Calculations on an unsupported (101) nanosheet comprising 8 cationic layers of orthorhombic Pca21-ZrO2 (polar axis c, with 2 × (F⁻ added on the positive face and O replaced by F on the negative face) per 37 Å² cell) with LDA on r2SCAN+rVV10 geometries (remark: not checked against measurements) yield an energy of the parent bulk crystal relative to the bulk monoclinic (P21/c) phase of 40.1 meV per cation and a vacuum level (VL) offset of the +P face with respect to the −P face of 1.65 eV.

With PBEsol on r2SCAN+rVV10 geometries, we obtain for a vacuum-separated HfO2 (201) slab containing 5 cation planes and constructed from the antipolar orthorhombic structure (space group Pbca) (indexed on a 10.0 × 5.2 × 5.0 Å cell, bare) (remark: not checked against measurements) an energy of the parent bulk crystal relative to the bulk monoclinic (P21/c) phase of 42.3 meV per cation.

Calculations on a free-standing (001) film of 4 cation layers cut from polar orthorhombic (Pca21) Hf0.5Zr0.5O2 (polar axis c, Hf and Zr in alternate planes, in-plane lattice relaxed, with areas as cut, bare, faces named by its polarization as cut) with one-shot HSE06 on r2SCAN+rVV10 orbitals and geometries (remark: not checked against measurements) yield an energy of the parent bulk crystal relative to the bulk monoclinic (P21/c) phase of 66.7 meV per cation.